Calculated properties

Compound & Symmetry & Case & Theory & Remark & Result \\
\hline
beta-Si$_{3}$N$_{4}$ & - & pair made of Ti incorporated on the Si sublattice and C incorporated on the Si sublattice, charge -3, spin 1/2, about C1 symmetry, nucleus: N with 2 Si at 1.67 Å and 1 Ti at 2.04 Å, 2.04 Å from the atom with the most spin & HSE06 & - & isotropic ¹⁴N hyperfine coupling a -4.46 MHz; axial ¹⁴N hyperfine coupling b (A∥ = a + 2b) -0.53 MHz; quadrupole coupling eQVzz/h of ¹⁴N 1.21 MHz; field-gradient asymmetry η 0.65; net spin on the atom (in its Voronoi cell) 0.014 electrons; net s spin on the atom (in its PAW sphere) -0.002 electrons \\
reaction Ti(CH3CH(CH3)O)4* → Ti(CH3CH(CH3)O)3(CH3C(CH3)O)* + H* on Si-terminated C54-TiSi2(111) precovered with 13.2 H per nm² & - & cell cross-section 1.82 nm^2 & rev-vdW-DF2 & the layer has a lower arrangement that the search missed; the surface itself rearranges; the layer rearranges into a higher form than its reference, and a lower one may exist; the search may have missed a lower arrangement of the layer; may include a further rebuilding of the surface & C-H distance in the transition state (breaking bond) 2.05 Å; magnitude of the transition state's imaginary frequency (rigid slab) 286 cm-1; net Bader charge on the adsorbate in the transition state -1.03 e; zero-point correction to the forward barrier -0.24 eV \\
α-Al$_{2}$O$_{3}$ & - & pair made of Y incorporated on the Al sublattice and Mg incorporated on the Al sublattice, charge 0, spin 1/2, about C1 symmetry, nucleus: Al with 6 O at 1.85 to 1.98 Å, 1.87 Å from the atom with the most spin & HSE06 & - & quadrupole coupling eQVzz/h of ²⁷Al -1.86 MHz; field-gradient asymmetry η 0.60; net spin on the atom (in its Voronoi cell) -0.006 electrons; net s spin on the atom (in its PAW sphere) -0.002 electrons; net p spin on the atom (in its PAW sphere) -0.004 electrons; net d spin on the atom (in its PAW sphere) -0.001 electrons \\
O DB back-bonded to one Si near SiO$_{2}$/Si(001), structure model 3 & - & 5.3 Å into the amorphous SiO2 from interface 1, total charge 0, reaction: O-H + H′2 → O-H′ + HH′ & RPBE & one path at one site in one model; the products have a lower arrangement; the same calculation in HSE06 missed its lab check & reverse barrier 2.79 eV; reaction energy (final less initial state) -0.18 eV \\
a-In-Zn-O (cation ratio In:Zn = 5:1) & - & In atom (bonded to 4 O; to 5 O without the defect; 3.58 Å from the defect) at interstitial H (charge -1; as H on metal; nearest metals In at 1.9 Å, In at 2.0 Å, Zn at 2.7 Å, In at 2.9 Å and In at 3.5 Å) & LAK on r²SCAN geometries & such values missed their lab check, which had only other elements; a learned potential made the glass; usually not the lowest form at this charge; includes a lasting rearrangement of the glass & quadrupole coupling C_Q of ¹¹⁵In 174 MHz \\
Si$_{3}$H$_{8}$* on Si-terminated NiSi$_{2}$(111) precovered by CO* at 7.8 nm⁻² & - & cell cross-section 1.15 nm^2 & RPBE//rev-vdW-DF2 & the same calculation in rev-vdW-DF2 missed its lab check on clean surfaces; the surface itself rearranges; the layer rearranges into a lower form than its reference; an adsorbed state may be short-lived; the layer has a lower arrangement that the search missed; the layer is metastable & adsorption energy (negative if bound) 0.39 eV; change in adsorption energy from the clean surface (positive if weaker) 0.10 eV \\
protolytic elimination of C$_{2}$H$_{6}$ from Al(C$_{2}$H$_{5}$)(OH)$_{2}$ + H$_{2}$O to form Al(OH)$_{3}$ in the gas phase & - & - & transition-state theory with Eckart tunneling on CCSD(T)//ωB97X-D3(BJ) & the same calculation in ωB97M-V missed its lab check on rates & log10 of the rate constant in cm³ molecule⁻¹ s⁻¹ (100 °C, high-pressure limit) -13.7; log10 of the rate constant in cm³ molecule⁻¹ s⁻¹ (200 °C, high-pressure limit) -13.6; log10 of the rate constant in cm³ molecule⁻¹ s⁻¹ (300 °C, high-pressure limit) -13.5; log10 of the rate constant in cm³ molecule⁻¹ s⁻¹ (400 °C, high-pressure limit) -13.4 \\
a-ZrO$_{2}$/a-Al$_{2}$O$_{3}$ stack & - & O atom (bonded to 1 Al at 1.76 Å and 2 Zr at 2.00 to 2.39 Å; 2.1 Å from the defect's centre; 0.4 Å into the amorphous ZrO2 from the interface) at an O vacancy (charge +1; spin moment 1 μB; 0.5 Å into the amorphous Al2O3 from the interface) in a stack & HSE06 ΔSCF & atoms' shifts narrowly missed their lab check; one small model of the interface; the mean of any spin-split line & core-level O 1s binding-energy shift (relative to the same atom without the defect) 0.26 eV \\
monoclinic HfO2 & P21/c & Cr on Hf's site, charge -1, 3 unpaired electrons & r2SCAN & - & distance from Cr to O (the 4th nearest O) 2.08 Å; stretching force constant between Cr and O (the 4th nearest O) 1.3 eV/Å²; distance from Cr to O (the 5th nearest O) 2.15 Å; stretching force constant between Cr and O (the 5th nearest O) -0.2 eV/Å²; distance from Cr to O (the 6th nearest O) 2.20 Å; stretching force constant between Cr and O (the 6th nearest O) -1.3 eV/Å² \\
(dimethylamino)silane (DMAS) adsorbed on the bare TiC(100) surface & - & molecular adsorption, coverage 0.82 nm⁻² & rev-vdW-DF2 & at best metastable, as a reacted form is lower in r2SCAN+rVV10 & shortest bond from adsorbate Si to surface C 1.86 Å \\
cyclo[CH$_{2}$CH$_{2}$CH$_{2}$CH$_{2}$CH$_{2}$CH$_{2}$]* → cyclo[CH$_{2}$CH$_{2}$CH$_{2}$CH$_{2}$CH$_{2}$CH]* + H* on Si/Ti-terminated Ti$_{5}$Si$_{3}$(0001) & - & - & RPBE//rev-vdW-DF2 & the program warned about an electronic state; the reactant is unbound in this method, so this means little & activation barrier from the adsorbed reactant 0.80 eV \\
reaction SiH$_{2}$Cl$_{2}$* → SiH$_{2}$Cl* + Cl* on Co/Si-terminated CoSi(100) precovered with 1.9 (Cp) per nm² & - & cell cross-section 1.56 nm^2 & harmonic transition-state theory on rev-vdW-DF2 & this method missed its lab check on clean surfaces' barriers; the barrier may be too high, as the path starts above the reactants' lowest state & log10 of the forward rate constant in s⁻¹ (200 °C) 7.5; log10 of the forward rate constant in s⁻¹ (300 °C) 8.5; log10 of the forward rate constant in s⁻¹ (400 °C) 9.1; log10 of the backward rate constant in s⁻¹ (300 °C, per site at unit coverages) 7.2; log10 of the reaction probability per collision from the gas (300 °C, if the layer doesn't block it) 0.0 \\
amorphous indium gallium zinc oxide with an atomic ratio of In:Ga:Zn = 2:1:3 & - & In atom (neighbours O at 2.07, 2.12, 2.12 and 2.19 Å; H at 1.77 Å; nearest metal Zn at 2.86 Å; 1.77 Å from the defect) at interstitial H (charge -1; as H on metal; nearest metals In at 1.8 Å, Zn at 2.4 Å, Zn at 2.5 Å, In at 2.8 Å and Zn at 3.0 Å) & HSE06 on r²SCAN geometries & such values missed their lab check, which had only other elements; a learned potential made the glass; usually not the lowest form at this charge & quadrupole coupling C_Q of ¹¹⁵In -389 MHz; field-gradient asymmetry η 0.67 \\
ordered Hf$_{0.5}$Zr$_{0.5}$O$_{2}$ & Pc & Ta incorporated on the Hf sublattice, total spin moment of 0 μB in the -3 charge state and 1 μB in the -4 charge state & DD-r²SCAN & the host also self-traps holes; such values missed their lab check & emission width at 0 K (hole capture at charge -4) 0.40 eV \\
a-Ga-Zn-O (cation ratio Ga:Zn = 2:1) & - & Ga atom (bonded to 4 O; 2.94 Å from the defect) at interstitial H (charge -1; as a hydroxyl; nearest metals Ga at 2.4 Å, Zn at 2.5 Å, Zn at 2.6 Å, Zn at 2.6 Å and Ga at 2.7 Å) & r2SCAN & not checked against measurements; a learned potential made the glass; metals trap two of the electrons; includes a lasting rearrangement of the glass; without the cell's charged background, about 0.2 eV higher per unit of positive charge; with the core hole its sign may differ & initial-state Ga 1s binding-energy shift (relative to its element's mean in the defect-free film) 0.07 eV; initial-state Ga 1s binding-energy shift (relative to the same atom without the defect) 0.46 eV \\
cubic Mo & Im$\bar{3}$m & Si_Mo-N_i pair, supercell of 108 sites, d$_{pair}$ = 2.72 Å, no host neighbors in common, CN(N–Mo) = 5 & RPBE on rescaled r²SCAN geometries & not checked against measurements; the interaction reaches far, so further shells and periodic images may matter & binding energy (positive if they attract) -0.283 eV \\
dehydrated amorphous SiO$_{2}$ with strained, exposed Si sites and 1.4 free OH/nm² & - & N atom (bonded to 2 C and Sn, and to Si of the surface; one of 2 alike) of intact adsorbed Sn(NMe2)4, at a coverage of 0.69/nm² & r²SCAN ΔSCF on r²SCAN+rVV10 geometries & not checked against measurements; one small patch, and a learned potential made the glass; the surface is metastable, as it has a lower form & core-level N 1s binding-energy shift (relative to N bonded to 2 C and Sn in gaseous Sn(NMe2)4) 1.68 eV; initial-state part of the N 1s shift (relative to N bonded to 2 C and Sn in gaseous Sn(NMe2)4) 2.46 eV; final-state (screening) part of the N 1s shift (relative to N bonded to 2 C and Sn in gaseous Sn(NMe2)4) -0.78 eV \\
Ge4SeS3 & P-1 & As on Ge's site, an ordered alloy, on the 2i site with 2 S + 1 Se neighbours at a mean 2.47 Å & r²SCAN+rVV10 with HSE06 band edges & this method missed its lab check on levels & zero phonon line (hole capture at charge -1) 0.82 eV \\
amorphous indium gallium zinc oxide with an atomic ratio of In:Ga:Zn = 1:4:1 & - & O atom (bonded to 1 In, 1 Ga and 1 Zn; 1.98 Å from the defect) at interstitial H (charge -1; as a hydroxyl; nearest metals Ga at 2.4 Å, Ga at 2.6 Å, Zn at 2.7 Å, Ga at 2.8 Å and In at 3.0 Å) & LAK on r²SCAN geometries & such values missed their lab check; a learned potential made the glass; it may ionize in a larger cell; metals trap two of the electrons, and in HSE06 such forms are almost never as stable as charge +1 & quadrupole coupling C_Q of ¹⁷O 3.80 MHz \\
monoclinic InGaZnO$_{4}$ & P2/m & pair made of F in an interstitial position and Li incorporated on the Zn sublattice, cation-ordered cell, M = 4 μB at charge +2, M = 3 μB at charge +1 & HSE06 + one-dimensional multiphonon theory & the same atoms are lower as another defect; the carrier changes its orbital on the way; such values missed their lab check badly, and real capture can be far faster & direct multiphonon capture cross-section at 300 K (hole capture at charge +1) 4.4e-21 cm²; direct multiphonon capture cross-section at 150 K (hole capture at charge +1) 2.4e-24 cm²; direct multiphonon capture cross-section at 450 K (hole capture at charge +1) 1.1e-19 cm²; direct multiphonon capture coefficient at 300 K (hole capture at charge +1) 3.6e-14 cm³/s; activation energy of the capture cross-section near 300 K (hole capture at charge +1) 0.23 eV \\
tetragonal Ta$_{4}$N$_{3}$ & I4/mmm & Pt in an interstitial position, NaCl-derived structure with ordered structural vacancies & optB86b-vdW on r²SCAN geometries & not checked against measurements & solution energy (against bulk Pt) 4.40 eV \\
a-HfO$_{2}$/a-InGaZnO$_{4}$ stack & - & O atom (bonded to 4 Hf at 2.11 to 2.36 Å; 2.7 Å from the defect's centre; 3.4 Å into the amorphous HfO2 from the interface) at an O vacancy (charge +2; 1.9 Å into the amorphous HfO2 from the interface) in a stack & r²SCAN ΔSCF on HSE06 geometries & atoms' shifts narrowly missed their lab check; one small model of the interface; includes a wider rearrangement of the stack; atoms move off their sites; the defect has rebonded away from its first site & core-level O 1s binding-energy shift (relative to the mean line inside the amorphous HfO2 without the defect) 0.14 eV \\
wurtzite AlN & - & pair made of Zr incorporated on the Al sublattice and Ca incorporated on the Al sublattice, charge -1, spin 1/2, about Cs symmetry, nucleus: Al with 4 N at 1.84 to 1.90 Å, 3.21 Å from the atom with the most spin, mean of 2 alike & r²SCAN on HSE06 geometries & - & net spin on the atom (in its Voronoi cell) 0.011 electrons \\
zinc-blende Si$_{0.5}$Ge$_{0.5}$ & - & Zn incorporated on the Si sublattice, an ordered alloy, charge -1, spin 1/2, about Cs symmetry, nucleus: Si with 4 Ge at 2.40 to 2.41 Å, 6.08 Å from the atom with the most spin & HSE06 & probably depends on the cell's size; the isotropic part lacks core polarization & isotropic ²⁹Si hyperfine coupling a -7.83 MHz; axial ²⁹Si hyperfine coupling b (A∥ = a + 2b) -3.68 MHz \\